Relaxed structures from a DFT study of these cases:
- N on O's site with added H near the interface of amorphous HfO2 on amorphous In3GaZn2O8
- N on O's site near the interface of amorphous HfO2 on amorphous In3GaZn2O8

They can include metastable forms and reference structures, such as a clean host or a free molecule. Learned potentials proposed many of the starting structures, and made any amorphous part.

A periodic cell (Ga10HHf40In30NO159Zn20, charge +6), relaxed in r2SCAN:
261
Lattice="11 0 0 0 11 0 0 0 26.6804" pbc="T T T"
In 1.749 9.239 0.269
O 4.401 5.719 0.362
O 5.11 10.981 0.497
Ga 0.854 4.079 0.725
O 3.495 8.245 0.749
In 9.647 1.829 0.927
O 10.524 5.383 0.916
Zn 5.082 1.855 1.037
O 0.443 7.767 1.145
O 7.006 5.294 1.437
Zn 6.934 7.385 1.418
O 7.435 9.641 1.484
O 8.882 7.337 1.622
In 9.632 9.395 1.778
O 0.596 2.607 1.896
O 0.716 10.2 1.906
In 1.892 0.94 1.952
O 1.965 5.044 1.97
In 4.885 9.495 1.953
In 3.669 6.505 2.122
Zn 7.227 0.423 2.216
In 8.89 5.244 2.312
O 9.247 0.408 2.449
O 3.581 2.143 2.367
Zn 5.881 4.118 2.42
Ga 0.748 6.429 2.414
O 6.393 2.267 2.492
O 9.149 3.19 2.76
O 5.416 7.6 2.764
O 3.149 10.402 2.93
Zn 3.009 3.766 3.214
O 2.123 7.275 3.385
O 4.585 5.007 3.519
O 5.802 10.703 3.532
O 10.527 5.856 3.672
In 1.572 9.223 3.679
Zn 4.277 0.88 3.766
Zn 7.732 2.423 3.89
In 10.986 3.396 3.919
O 10.3 9.089 3.901
O 0.693 1.293 4.234
O 7.92 5.624 4.241
In 9.976 0.132 4.454
In 5.835 6.567 4.605
In 9.273 7.375 4.611
O 1.855 3.865 4.758
O 8.032 0.681 4.876
O 7.324 8.06 4.978
In 6.649 9.924 5.27
O 3.542 1.364 5.446
O 7.07 3.112 5.625
O 9.796 3.63 5.657
O 3.955 6.97 5.704
Ga 8.117 4.647 5.823
O 1.884 9.371 5.767
In 2.68 5.329 5.946
In 1.576 1.186 6.139
O 6.358 5.499 6.371
O 4.802 9.713 6.44
O 10.675 0.098 6.521
O 9.995 7.86 6.525
Ga 3.376 8.511 6.501
Zn 5.47 3.596 6.708
Ga 4.311 0.451 6.839
In 7.698 1.424 6.811
Zn 0.286 9.229 6.89
O 1.07 5.609 7.224
O 7.485 10.364 7.154
O 3.792 4.248 7.326
O 5.639 1.572 7.355
In 10.761 4.037 7.48
O 8.83 5.255 7.534
O 2.793 0.399 7.881
O 0.849 2.274 7.92
Ga 9.269 7.036 7.932
Zn 6.278 6.421 7.953
O 8.938 2.231 8.235
O 2.852 8.107 8.262
In 10.388 0.681 8.557
Zn 1.5 6.726 8.706
O 7.666 7.57 8.717
O 6.21 3.809 8.797
O 0.471 9.79 8.88
In 7.093 9.616 9.001
Zn 2.272 1.971 9.22
Zn 5.682 1.929 9.284
In 8.16 3.938 9.298
In 4.241 4.593 9.334
O 10.6 7.188 9.309
In 2.534 9.918 9.415
O 10.232 4.492 9.628
O 9.037 10.224 9.631
O 5.39 6.422 9.66
O 3.986 2.596 9.868
O 6.554 0.438 10.044
O 2.648 5.803 10.095
Ga 10.346 8.987 10.208
O 4.495 9.539 10.172
In 3.862 7.548 10.583
O 2.399 0.558 10.694
O 10.462 1.198 10.652
Ga 9.882 6.089 10.777
O 8.073 5.373 11.027
In 8.395 0.664 11.103
O 8.286 2.77 11.129
In 6.97 7.099 11.108
O 2.03 8.418 11.055
O 1.626 3.044 11.223
In 10.581 3.192 11.216
O 6.849 9.12 11.154
O 9.21 7.782 11.264
Ga 5.515 10.448 11.447
Zn 0.869 0.369 11.798
In 3.536 2.028 11.897
In 2.042 4.942 11.929
O 10.789 9.742 11.994
O 10.869 5.303 12.147
O 3.966 4.136 12.171
O 5.421 1.153 12.359
Zn 7.529 3.933 12.394
O 5.068 6.912 12.372
In 1.197 8.372 12.92
In 8.978 8.914 13.034
O 7.935 10.833 12.969
N 9.803 2.429 13.226
Ga 4.872 5.268 13.237
O 2.36 0.938 13.412
O 5.069 9.953 13.418
O 10.362 1.318 13.53
O 2.102 6.414 13.479
O 7.5 7.639 13.725
O 6.423 4.427 13.761
Zn 5.668 8.164 13.84
O 8.803 2.742 13.854
O 10.51 7.622 13.919
O 0.88 3.736 14.075
Hf 6.287 0.48 14.228
Hf 0.154 5.681 14.304
Zn 3.343 10.4 14.315
O 2.289 8.769 14.665
Hf 1.234 1.912 14.784
O 4.222 5.331 14.991
O 5.16 2.018 15.076
O 9.406 5.309 15.197
Zn 7.927 6.696 15.325
Zn 9.748 0.166 15.432
Hf 3.065 7.003 15.411
O 0.545 10.847 15.38
O 7.939 0.321 15.521
O 4.857 7.998 15.598
Hf 5.702 3.957 15.764
O 10.426 2.195 15.98
O 1.289 6.058 15.969
O 5.618 10.737 16.044
O 2.445 2.454 16.199
O 3.009 10.838 16.224
O 7.396 2.822 16.387
O 6.843 5.466 16.421
Hf 9.123 3.869 16.579
Hf 1.44 9.697 16.797
Hf 4.302 1.248 16.856
H 10.646 1.952 16.893
O 7.657 7.981 16.908
Hf 5.792 8.97 17.14
O 4.585 3.461 17.338
O 2.544 7.886 17.311
Hf 7.725 0.998 17.421
O 10.778 8.232 17.37
O 0.124 4.221 17.552
O 9.521 10.768 17.626
Hf 2.03 3.381 17.939
Hf 0.833 6.55 17.945
O 8.712 4.86 18.162
O 5.885 1.293 18.284
O 9.182 2.187 18.261
Hf 9.019 8.826 18.308
Hf 7.025 6.113 18.367
O 5.337 7.428 18.4
O 7.217 10.076 18.435
O 4.49 9.919 18.484
O 1.296 10.681 18.5
O 3.32 1.896 18.669
O 2.26 5.191 18.788
O 0.817 2.17 19.009
Hf 10.47 0.572 19.324
O 6.015 4.82 19.32
Hf 5.225 3.032 19.484
Hf 10.121 3.746 19.488
O 8.35 7.26 19.465
Hf 3.693 8.171 19.479
O 10.721 5.896 19.57
O 1.542 7.69 19.705
O 10.046 9.504 19.94
Hf 5.899 10.708 20.043
Hf 2.526 0.672 20.13
O 6.842 2.433 20.453
O 4.526 1.041 20.714
O 9.848 1.984 20.715
O 8.712 4.537 20.686
O 3.658 6.586 20.728
O 2.72 9.707 20.746
Hf 1.578 5.765 20.781
O 5.088 9.04 20.897
O 0.641 0.191 21.018
O 0.549 3.982 21.03
O 4.299 3.708 21.157
Hf 9.296 6.38 21.187
Hf 0.705 9.076 21.239
O 7.379 10.646 21.316
O 2.303 1.93 21.714
O 0.142 6.99 21.887
Hf 7.522 3.465 21.976
O 8.026 7.638 22.087
Hf 0.32 2.129 22.154
Hf 4.456 5.499 22.304
O 6.461 5.19 22.386
O 2.293 5.634 22.626
Hf 3.914 9.125 22.647
Hf 4.168 2.152 22.682
Hf 8.21 9.551 22.677
O 1.973 8.567 22.833
O 10.231 9.41 22.775
O 4.217 0.026 23.106
O 8.914 5.398 23.062
O 6.221 2.346 23.208
O 8.94 2.625 23.255
O 4.843 7.376 23.29
O 0.614 0.673 23.726
O 4.072 4.035 23.654
O 0.482 3.265 23.823
Hf 7.291 6.597 23.826
Hf 1.382 6.884 23.917
O 8.64 10.936 24.245
O 7.299 8.654 24.274
Hf 9.751 4.213 24.548
O 3.231 1.818 24.554
Hf 7.537 1.709 24.68
Hf 10.516 10.248 24.712
O 6.152 0.191 24.904
O 10.957 5.905 24.933
O 3.759 9.183 24.861
O 5.776 5.787 24.992
O 2.83 6.302 25.113
Hf 4.149 0.109 25.264
Hf 1.207 1.886 25.283
O 0.602 8.501 25.253
O 8.069 3.513 25.474
O 8.431 6.252 25.501
Hf 3.892 4.304 25.63
Hf 4.523 7.372 25.625
Hf 7.29 9.896 26.085
O 10.87 0.555 26.206
O 10.622 3.118 26.185
O 9.303 9.146 26.223
O 5.341 3.125 26.323
O 2.204 3.483 26.298
Zn 6.79 4.682 26.305
Hf 10.049 7.109 26.378
O 2.409 0.297 26.508
O 7.936 0.963 26.642
O 6.069 8.284 26.567

A periodic cell (Ga10HHf40In30NO159Zn20, charge +6), relaxed in r2SCAN:
261
Lattice="11 0 0 0 11 0 0 0 26.6804" pbc="T T T"
In 1.734 9.235 0.266
O 4.374 5.712 0.371
O 5.09 10.982 0.509
Ga 0.837 4.069 0.73
O 3.47 8.234 0.762
In 9.634 1.818 0.925
O 10.514 5.377 0.922
Zn 5.056 1.853 1.04
O 0.429 7.758 1.15
O 6.982 5.285 1.445
Zn 6.921 7.381 1.418
O 7.428 9.626 1.485
O 8.868 7.323 1.633
In 9.621 9.385 1.779
O 0.571 2.6 1.896
In 4.871 9.482 1.95
O 0.704 10.189 1.912
In 1.873 0.932 1.958
O 1.944 5.018 1.997
In 3.652 6.492 2.131
Zn 7.212 0.421 2.185
In 8.871 5.233 2.307
O 9.235 0.4 2.448
O 3.557 2.14 2.37
Zn 5.855 4.109 2.426
Ga 0.731 6.418 2.415
O 6.361 2.257 2.51
O 9.127 3.183 2.768
O 5.402 7.587 2.767
O 3.141 10.396 2.935
Zn 2.985 3.75 3.238
O 2.109 7.252 3.395
O 4.561 4.992 3.539
O 5.801 10.692 3.522
Zn 4.284 0.876 3.749
O 10.52 5.83 3.679
In 1.572 9.206 3.677
Zn 7.713 2.399 3.893
In 10.967 3.405 3.911
O 10.297 9.078 3.9
O 0.691 1.301 4.208
O 7.917 5.614 4.243
In 9.984 0.126 4.443
In 5.841 6.556 4.599
In 9.27 7.368 4.61
O 1.841 3.813 4.816
O 8.039 0.666 4.88
O 7.32 8.049 4.975
In 6.643 9.914 5.257
O 3.559 1.38 5.43
O 7.077 3.097 5.637
O 9.799 3.621 5.677
O 3.982 6.956 5.714
Ga 8.115 4.637 5.822
O 1.89 9.309 5.759
In 2.714 5.318 5.941
In 1.589 1.301 6.104
O 6.359 5.485 6.37
O 4.794 9.714 6.432
O 10.723 0.11 6.492
O 9.969 7.887 6.526
Ga 3.386 8.495 6.501
Zn 5.471 3.587 6.724
Ga 4.297 0.449 6.826
In 7.696 1.4 6.812
Zn 0.304 9.227 6.875
O 7.465 10.339 7.147
O 1.101 5.669 7.198
O 5.636 1.561 7.345
O 3.792 4.244 7.355
In 10.805 4.103 7.452
O 8.835 5.274 7.522
O 2.781 0.42 7.869
O 0.858 2.319 7.905
Ga 9.253 7.06 7.933
Zn 6.249 6.401 7.95
O 8.885 2.141 8.307
O 2.893 8.105 8.276
In 10.447 0.677 8.507
Zn 1.527 6.735 8.719
O 7.637 7.568 8.733
O 6.213 3.816 8.794
O 0.504 9.782 8.868
In 7.064 9.612 8.997
Zn 2.275 1.975 9.234
Zn 5.692 1.93 9.263
In 8.172 3.947 9.262
O 10.61 7.192 9.291
In 4.232 4.576 9.377
In 2.577 9.922 9.401
O 10.248 4.497 9.582
O 9.048 10.196 9.571
O 5.388 6.416 9.666
O 4.011 2.57 9.875
O 6.553 0.433 10.034
O 2.642 5.802 10.129
Ga 10.368 8.991 10.189
O 4.57 9.512 10.164
O 10.524 1.182 10.603
In 3.867 7.533 10.603
O 2.431 0.536 10.696
Ga 9.901 6.078 10.754
In 8.44 0.723 10.916
O 8.081 5.386 10.994
O 8.323 2.795 11.094
O 1.67 3.046 11.138
In 10.631 3.191 11.149
In 6.981 7.127 11.056
O 2.069 8.456 11.055
O 9.215 7.766 11.23
O 6.919 9.166 11.255
Ga 5.532 10.449 11.467
Zn 0.903 0.358 11.828
In 3.552 2.017 11.906
In 2.055 4.903 11.986
O 10.797 9.717 11.988
O 4.01 4.142 12.13
O 10.872 5.29 12.124
O 5.457 1.143 12.368
Zn 7.579 3.97 12.375
O 5.123 6.93 12.377
In 1.242 8.366 12.92
O 8.094 10.898 12.901
In 9.049 8.808 13.028
N 9.86 2.449 13.143
Ga 4.907 5.27 13.219
O 2.337 0.94 13.394
O 10.378 1.316 13.431
H 8.696 0.361 13.512
O 2.129 6.428 13.472
O 5.113 9.985 13.498
O 6.445 4.405 13.745
O 8.844 2.761 13.75
O 7.548 7.668 13.811
O 10.563 7.583 13.909
Zn 5.709 8.173 13.87
O 1.033 3.782 13.969
Hf 6.241 0.55 14.304
Hf 0.169 5.653 14.311
Zn 3.308 10.436 14.306
O 2.324 8.764 14.662
Hf 1.217 1.973 14.828
O 4.231 5.332 14.96
O 5.075 2.007 15.063
O 9.427 5.246 15.201
O 8.024 0.363 15.379
Zn 7.959 6.645 15.378
Hf 3.082 6.996 15.414
O 0.616 10.821 15.353
O 4.863 8.023 15.611
Zn 9.887 0.366 15.718
Hf 5.713 3.965 15.761
O 10.505 2.267 15.85
O 1.301 6.04 15.968
O 2.474 2.463 16.228
O 3.092 10.801 16.241
O 5.761 10.833 16.175
O 7.389 2.787 16.308
O 6.74 5.517 16.426
Hf 9.216 3.704 16.536
Hf 1.476 9.701 16.787
Hf 4.292 1.269 16.914
O 7.655 7.964 16.928
Hf 5.789 8.941 17.181
O 2.551 7.868 17.314
Hf 7.654 0.931 17.357
O 4.657 3.437 17.35
O 10.78 8.223 17.37
O 0.107 4.233 17.576
O 9.468 10.737 17.595
Hf 0.824 6.542 17.947
Hf 1.952 3.362 17.957
O 8.677 4.789 18.099
O 9.123 2.135 18.232
O 5.885 1.3 18.34
Hf 9.016 8.794 18.311
Hf 7.045 6.06 18.379
O 5.338 7.427 18.434
O 4.482 9.916 18.504
O 7.209 10.055 18.467
O 1.268 10.71 18.472
O 3.3 1.912 18.689
O 2.238 5.163 18.809
O 0.796 2.183 19.084
Hf 10.433 0.596 19.282
O 5.983 4.839 19.367
Hf 5.207 3.047 19.507
Hf 10.045 3.743 19.476
O 8.346 7.242 19.474
Hf 3.68 8.169 19.494
O 10.689 5.898 19.564
O 1.521 7.683 19.705
O 10.028 9.518 19.926
Hf 2.483 0.692 20.144
Hf 5.875 10.72 20.061
O 6.801 2.446 20.504
O 4.488 1.042 20.736
O 9.785 1.986 20.697
O 8.644 4.555 20.663
O 3.627 6.587 20.74
O 2.681 9.718 20.744
Hf 1.541 5.755 20.784
O 5.055 9.046 20.918
O 0.594 0.204 21.005
O 0.461 4 21.056
O 4.254 3.711 21.172
Hf 9.279 6.373 21.193
Hf 0.675 9.087 21.23
O 7.341 10.648 21.348
O 2.261 1.938 21.736
O 0.119 6.994 21.891
Hf 7.504 3.477 22.005
Hf 0.265 2.132 22.143
O 8.01 7.628 22.1
Hf 4.424 5.498 22.306
O 6.427 5.192 22.41
O 2.261 5.625 22.63
Hf 4.139 2.154 22.688
Hf 3.882 9.128 22.657
Hf 8.181 9.543 22.688
O 1.941 8.572 22.835
O 10.202 9.411 22.773
O 4.189 0.027 23.122
O 8.882 5.368 23.061
O 6.197 2.354 23.236
O 8.93 2.607 23.263
O 4.802 7.376 23.308
O 0.583 0.669 23.723
O 4.046 4.038 23.664
O 0.459 3.257 23.826
Hf 7.269 6.586 23.835
Hf 1.361 6.883 23.913
O 7.27 8.64 24.286
O 8.614 10.921 24.265
O 3.209 1.82 24.567
Hf 9.735 4.203 24.554
Hf 7.514 1.701 24.687
Hf 10.498 10.242 24.708
O 6.132 0.181 24.914
O 10.935 5.902 24.929
O 3.726 9.183 24.879
O 5.757 5.79 25.01
O 2.802 6.299 25.121
Hf 4.128 0.109 25.273
Hf 1.184 1.882 25.276
O 0.58 8.494 25.258
O 8.049 3.505 25.478
O 8.416 6.244 25.506
Hf 3.867 4.3 25.636
Hf 4.495 7.368 25.628
Hf 7.273 9.883 26.087
O 10.85 0.547 26.207
O 10.601 3.113 26.189
O 9.287 9.133 26.228
O 5.32 3.124 26.333
O 2.18 3.479 26.301
Zn 6.768 4.672 26.311
Hf 10.037 7.103 26.377
O 2.389 0.293 26.516
O 6.036 8.286 26.582
O 7.909 0.958 26.661

A periodic cell (Ga10HHf40In30NO159Zn20, charge +6), relaxed in r2SCAN:
261
Lattice="11 0 0 0 11 0 0 0 26.6804" pbc="T T T"
In 1.764 9.256 0.279
O 4.407 5.733 0.366
O 5.117 10.995 0.514
Ga 0.865 4.087 0.732
O 3.504 8.255 0.761
In 9.658 1.837 0.922
O 10.534 5.388 0.899
Zn 5.068 1.868 1.055
O 0.458 7.769 1.146
O 7.015 5.303 1.429
Zn 6.947 7.398 1.435
O 7.455 9.645 1.49
O 8.897 7.342 1.642
In 9.66 9.4 1.776
O 0.603 2.622 1.897
O 0.742 10.199 1.923
In 1.895 0.952 1.992
O 1.976 5.045 1.986
In 4.892 9.502 1.965
In 3.684 6.51 2.13
Zn 7.24 0.429 2.21
In 8.902 5.239 2.293
O 9.271 0.411 2.43
O 3.583 2.162 2.401
Zn 5.895 4.129 2.423
Ga 0.769 6.44 2.419
O 6.401 2.275 2.483
O 9.166 3.192 2.751
O 5.425 7.607 2.778
O 3.166 10.41 2.957
Zn 3.023 3.786 3.266
O 2.144 7.278 3.395
O 4.603 5.018 3.526
O 5.817 10.71 3.536
O 10.545 5.839 3.657
In 1.606 9.222 3.715
Zn 4.298 0.89 3.78
Zn 7.746 2.427 3.868
In 0.012 3.422 3.915
O 10.332 9.098 3.9
O 0.741 1.308 4.208
O 7.934 5.617 4.226
In 10.009 0.154 4.426
In 5.844 6.564 4.621
In 9.278 7.376 4.561
O 8.055 0.681 4.832
O 1.866 3.9 4.815
O 7.335 8.056 4.96
In 6.684 9.926 5.26
O 3.558 1.362 5.462
O 7.091 3.101 5.602
O 9.84 3.631 5.659
Ga 8.139 4.631 5.799
O 3.99 6.975 5.785
O 1.934 9.327 5.814
In 2.706 5.345 6.032
In 1.59 1.221 6.139
O 6.367 5.464 6.359
O 10.702 0.12 6.479
O 10.044 7.811 6.456
O 4.866 9.72 6.487
Ga 3.436 8.527 6.58
Zn 5.493 3.575 6.727
In 7.73 1.42 6.769
Zn 0.265 9.234 6.834
Ga 4.324 0.451 6.856
O 7.604 10.355 7.11
O 5.682 1.544 7.344
O 3.805 4.207 7.369
O 1.157 5.685 7.369
In 10.821 4.107 7.469
O 8.854 5.224 7.496
O 2.821 0.394 7.912
O 0.849 2.303 7.883
Ga 9.28 7.02 7.862
Zn 6.305 6.356 7.965
O 8.921 2.167 8.243
O 3.039 8.186 8.418
In 10.394 0.671 8.546
O 7.687 7.539 8.598
O 6.229 3.756 8.774
O 0.437 9.797 8.782
Zn 1.509 6.833 8.895
In 7.206 9.549 8.922
Zn 2.264 2.044 9.187
In 8.178 3.92 9.248
Zn 5.715 1.88 9.284
O 10.506 7.146 9.275
In 4.278 4.563 9.377
In 2.423 9.965 9.482
O 10.219 4.473 9.61
O 5.48 6.315 9.694
O 9.073 10.131 9.711
O 4.015 2.555 9.87
O 6.447 0.289 10.027
O 2.779 5.91 10.164
Ga 10.504 8.915 10.272
In 4.055 7.614 10.491
O 2.213 0.665 10.64
O 10.412 1.22 10.634
Ga 9.854 6.096 10.762
O 1.354 8.253 10.794
O 6.289 8.859 10.756
In 8.362 0.622 11.041
O 8.15 2.692 11.031
O 8.088 5.318 11.038
O 1.637 3.135 11.102
O 3.824 9.574 11.058
In 10.592 3.205 11.198
In 7.03 7.048 11.279
O 9.167 7.799 11.317
Ga 5.448 10.416 11.509
Zn 0.794 0.426 11.879
In 3.489 2.006 11.877
In 2.071 4.968 11.902
O 10.863 5.317 12.122
O 3.981 4.102 12.17
O 10.741 9.824 12.16
Zn 7.341 3.783 12.271
O 5.392 1.153 12.364
O 5.056 6.883 12.421
O 7.749 10.657 12.791
In 1.197 8.387 12.857
N 9.732 2.383 13.145
In 9.04 8.929 13.13
Ga 4.863 5.237 13.248
O 2.301 0.959 13.385
O 10.317 1.301 13.442
O 2.081 6.421 13.453
O 5.12 9.988 13.573
O 8.686 2.637 13.739
O 6.466 4.44 13.742
O 7.475 7.622 13.651
Zn 5.613 8.163 13.84
O 0.976 3.786 13.982
O 10.524 7.589 13.955
Hf 6.324 0.5 14.228
H 8.675 4.785 14.313
Hf 0.231 5.688 14.251
Zn 3.296 10.46 14.258
O 2.356 8.75 14.559
Hf 1.203 1.988 14.822
O 9.275 5.121 15.003
O 4.203 5.314 14.99
O 5.118 2.001 15.066
Zn 7.706 6.776 15.346
O 8.039 0.258 15.392
Hf 3.079 7.019 15.402
O 0.642 10.829 15.37
Zn 9.877 0.315 15.587
O 4.881 7.992 15.627
O 10.481 2.231 15.829
Hf 5.689 3.929 15.766
O 1.276 6.063 15.949
O 2.481 2.442 16.214
O 3.132 10.761 16.224
O 5.818 10.851 16.199
O 7.383 2.759 16.317
O 6.739 5.507 16.412
Hf 9.208 3.595 16.618
Hf 1.49 9.722 16.801
Hf 4.319 1.248 16.889
O 7.658 8 16.901
Hf 5.778 8.966 17.186
Hf 7.648 0.863 17.323
O 2.559 7.875 17.278
O 4.637 3.44 17.357
O 10.8 8.232 17.378
O 0.137 4.222 17.545
O 9.484 10.753 17.602
Hf 2.001 3.363 17.943
Hf 0.853 6.553 17.945
O 8.74 4.856 18.056
O 9.139 2.165 18.214
O 5.898 1.293 18.345
Hf 9.043 8.808 18.315
Hf 7.068 6.066 18.37
O 5.366 7.437 18.446
O 4.49 9.926 18.512
O 7.218 10.042 18.479
O 1.287 10.726 18.477
O 3.319 1.898 18.681
O 2.262 5.173 18.796
O 0.82 2.204 19.075
Hf 10.456 0.614 19.274
O 6.029 4.815 19.334
Hf 5.227 3.034 19.509
Hf 10.105 3.771 19.484
O 8.365 7.253 19.464
Hf 3.72 8.18 19.519
O 10.726 5.908 19.56
O 1.563 7.696 19.696
O 10.053 9.526 19.922
Hf 5.902 10.74 20.07
Hf 2.505 0.705 20.152
O 6.825 2.439 20.505
O 8.665 4.568 20.633
O 4.509 1.057 20.741
O 9.813 2.009 20.685
O 3.661 6.584 20.741
Hf 1.578 5.77 20.784
O 2.704 9.734 20.752
O 5.079 9.061 20.926
O 0.609 0.218 21.003
O 0.492 4.016 21.06
O 4.285 3.724 21.171
Hf 9.304 6.383 21.189
Hf 0.699 9.1 21.234
O 7.37 10.661 21.35
O 2.282 1.952 21.741
O 0.148 7.009 21.875
Hf 7.537 3.484 21.995
O 8.04 7.638 22.094
Hf 0.282 2.139 22.153
Hf 4.456 5.508 22.32
O 6.459 5.202 22.398
O 2.288 5.64 22.631
Hf 4.164 2.168 22.694
Hf 3.906 9.148 22.672
Hf 8.211 9.552 22.689
O 1.967 8.587 22.838
O 10.233 9.419 22.772
O 8.915 5.371 23.042
O 4.218 0.045 23.126
O 6.228 2.368 23.228
O 8.968 2.615 23.25
O 4.826 7.392 23.305
O 0.609 0.681 23.724
O 4.072 4.048 23.669
O 0.49 3.27 23.826
Hf 7.302 6.595 23.832
Hf 1.394 6.898 23.918
O 7.299 8.65 24.282
O 8.646 10.931 24.256
O 3.235 1.832 24.569
Hf 9.766 4.216 24.552
Hf 7.547 1.706 24.68
Hf 10.527 10.251 24.713
O 6.16 0.193 24.914
O 10.963 5.917 24.919
O 3.757 9.201 24.88
O 5.786 5.802 24.999
O 2.833 6.315 25.121
Hf 4.157 0.126 25.284
Hf 1.213 1.891 25.283
O 0.612 8.508 25.261
O 8.071 3.519 25.459
O 8.453 6.25 25.491
Hf 3.89 4.317 25.642
Hf 4.531 7.385 25.632
Hf 7.301 9.899 26.094
O 10.881 0.552 26.208
O 10.627 3.121 26.184
O 9.312 9.144 26.226
O 5.335 3.138 26.341
O 2.203 3.496 26.298
Zn 6.79 4.676 26.304
Hf 10.068 7.114 26.376
O 2.42 0.315 26.527
O 7.945 0.97 26.644
O 6.075 8.294 26.581
